Compound & Space group & Theory & Remark & Formation enthalpy [eV/atom] \\
\hline
CaMg6Y & P-6m2, No. 187 & LDA & doubtful: it includes the strain energy of another functional's geometry & -0.09 \\
Lu2TaBiO8 & C2 & PBEsol & - & -2.66 \\
SnPbGe2 & Pmc21 & MACE-MPA-0 (machine-learned potential) & - & 0.13 \\
SrInSnH & P3m1, No. 156 & PBEsol & - & -0.43 \\
ordered Mg0.5Hg0.25Zn0.25Te0.5S0.5 & Fmm2, No. 42 & vdW-DF2 & - & -0.84 \\
HgSnS2 & P63mc & LDA & - & -0.31 \\
Ba3MgCd2O6 & C2, No. 5 & MACE-MPA-0+D3(BJ) (machine-learned potential) & - & -2.21 \\
Sc4Zr2In2ON & I4/mmm, No. 139 & r²SCAN+rVV10 & - & -1.39 \\
ScCuOTe & P4/nmm, No. 129 & PBEsol & - & -1.73 \\
In2Al2N3Sb & Cm, No. 8 & HSE06 & - & -0.14 \\
MnNi2CuN & P4/mmm, No. 123 & RPA@PBEsol & not the ground state; doubtful: it includes the strain energy of another functional's geometry & -0.08 \\
Sc3Rh2Zn & P4/mmm, No. 123 & MS-PBEl & - & -0.82 \\